First-principles data

Crystal; Symmetry; System; Theory; Remark; Electron effective mass [m0]
MgZnPN₃; Cm, monoclinic; m/n superlattice, m = 2, n = 2; GGA-PBEsol; -; 0.37
RbCuC₂; P4/mmm, tetragonal; -; DFT-LDA; -; 0.53
Ba2LiCuAs2; Amm2; 2 + 2 superlattice; r²SCAN; -; 0.23
SiGeSe₂S₂; P2₁, monoclinic; m/n superlattice, m = 2, n = 2; MS-PBEl; -; 1.12
IrSnS; P2₁/c, monoclinic; -; HSE; -; 1.88
TiGeO₄; P2₁, monoclinic; m/n superlattice, m = 4, n = 4; GGA-PBEsol; -; 1.02
chalcopyrite MgSnSb₂; -; -; GGA-PBEsol; -; 0.04
Ga4Se4TeS; Imm2; 1 + 1 superlattice; AM05; doubtful; 0.19
MgGeSbAs; I2₁2₁2₁, orthorhombic; m/n superlattice, m = 3, n = 3; r²SCAN; -; 0.09
Sr3MgSe4; P4/mmm; -; SCAN+rVV10; doubtful: the result may have an error that comes from the set-up or the analysis; 0.30
Cs3RbK2As2; P3m1; -; r²SCAN; -; 0.18
Zn4S2TeSe; P2221; 2 + 2 superlattice; r²SCAN; -; 0.16
Ga₂Se₂S; I4₁md, tetragonal; -; GGA-PBEsol; -; 0.20
Cs₂BaSrSb₂; Pmma, orthorhombic; m/n superlattice, m = 2, n = 2; mBEEF; -; 0.31
LaYTa2O8; Cm; 1 + 1 superlattice; GGA-PBEsol; -; 1.16
AgCuAl₂Se₂Te₂; C2, monoclinic; -; r²SCAN; -; 0.16